* silicon, substitutional tin dopant paired with a substitutional nitrogen dopant, charge -1, atom: Sn with 3 Si at 2.55 to 2.56 Å and 1 N at 2.98 Å, part of the defect: HSE06 ΔSCF on r2SCAN geometries (remark: such values missed their lab check, which had only other elements; one k-point can split like atoms by about 0.3 eV) core-level Sn 3d binding-energy shift (relative to Sn on Si's site at charge 0) -1.04 eV
* tetragonal rutile tin dioxide, magnesium dopant on a tin site, charge -2, atom: Sn with 6 O at 2.01 to 2.11 Å, 3.1 Å from the defect: PBEsol ΔSCF on r2SCAN geometries (remark: such values missed their lab check, which had only other elements) core-level Sn 3d binding-energy shift (relative to the perfect crystal) -0.91 eV
* germanium, fluorine at an interstitial site paired with a substitutional tin dopant, at the measured lattice, charge -1, atom: Sn with 1 F at 2.33 Å and 4 Ge at 2.58 to 2.62 Å, part of the defect: r2SCAN ΔSCF (remark: such values missed their lab check, which had only other elements; one k-point can split like atoms by about 0.3 eV) core-level Sn 3d binding-energy shift (relative to Sn on Ge's site at charge 0) -0.33 eV, initial-state part of the Sn 3d shift (relative to Sn on Ge's site at charge 0) -0.39 eV, final-state (screening) part of the Sn 3d shift (relative to Sn on Ge's site at charge 0) 0.06 eV
* IGZO (#10), oxygen vacancy paired with a tin dopant on a gallium site, Ga and Zn ordered in rows, charge +1, on the O site with 2 Ga at 1.88 to 2.15 Å and 2 Zn at 1.97 Å, atom: Sn with 4 O at 2.07 to 2.25 Å, part of the defect: HSE06 ΔSCF on r2SCAN geometries (remark: such values missed their lab check, which had only other elements) core-level Sn 3d binding-energy shift (relative to Sn on Ga's site at charge +1) -0.86 eV